According to Boltzmann equation in the hybrid HSE06, Y$_{3}$PdO (Pnma) (temperature: 300) has a mean relative phonon linewidth at 300 K (BTE, HSE06) of 2.46 % and a relative coherence contribution to the lattice thermal conductivity at 300 K (BTE, HSE06) of 12.39 %. At the r2SCAN level, a (100)-oriented Na$_{2}$SiO$_{3}$ surface (Cmc2$_{1}$) shows an ionization potential (IP) of 4.75 eV.